DFT results

With r²SCAN+rVV10, we obtain for the (100) surface of MgB4O7 (Ama2) an ionization energy of 8.17 eV.
Calculations on Fe2PdS4 (Imma, #74) with r²SCAN+rVV10 yield a volume of 17.2 Å³ per atom.
Calculations on InNbO3 (Pca21) with r2SCAN yield a volume of 15.0 Å³ per atom.
Calculations on FeCuAsI (Cm, #8) with r²SCAN+rVV10 yield a volume of 22.6 Å³ per atom.
With r2SCAN, we obtain for V2Mn3C3 (C2/m, #12) a largest atomic moment of 4.03 μB, a magnetisation of 0.00 T, a size of the spin polarisation at Fermi level of 0.00 % and a lead of parallel spins over the best other order of -51 meV per magnetic atom.
Calculations on Lu3CuO5 (P21/m) with r2SCAN yield a volume of 14.3 Å³ per atom.
Calculations on ThFe2B2 (Fddd, #70) with PBEsol, harmonic yield a lowest optical phonon at Γ (negative if imaginary) by PBEsol of 89 cm⁻¹, a highest phonon at Γ without the LO shift by PBEsol of 733 cm⁻¹, a lowest phonon among the waves that double the cell (negative if imaginary) by PBEsol of 49 cm⁻¹, a most imaginary phonon (negative, or 0 if there is none) by PBEsol of 0 cm⁻¹, a top of the phonon spectrum by PBEsol of 733 cm⁻¹ and a mean phonon frequency by PBEsol of 333 cm⁻¹.
Calculations on Cu2Mg2O3 (P2, #3) with r2SCAN yield a density of 5.02 g/cm³, an energy above competing phases of 54 meV/atom, a cohesive energy of 4.68 eV/atom and a states at Fermi level of 0.05 per eV per atom.
Calculations on the (110) surface of KFeO2 (Pna21) with r²SCAN+U yield an ionization energy of 3.31 eV.
Calculations on AgNbO4 (P-1, #2) with r2SCAN yield a volume of 14.7 Å³ per atom.
With r2SCAN, we obtain for manganese monoboride (I41/amd, #141) a formation energy of -0.46 eV per atom. In experiments on MnB (orthorhombic, Pnma), the formation enthalpy is -75.3 kJ/mol (298.15 K).
With HSE06, we obtain for KTl8SbTe6 (I4/m, #87) a theoretical least direct gap of 1.11 eV.
Calculations on Pt2TeSe4 (Fd-3m, #227) with r²SCAN+rVV10 yield a magnetic moment of 0.00 μB per atom.
With r²SCAN+rVV10, we obtain for MnSb2Se5 (P21/m, #11) a magnetic moment of 0.38 μB per atom.
With r2SCAN, we obtain for YBe4Al (F-43m) a volume of 13.0 Å³ per atom.
With derived from G0W0 from HSE06, we obtain for Si3O6Br (C2/m) (start: HSE06) a widening of HSE06's gap by G0W0 of 2.83 eV.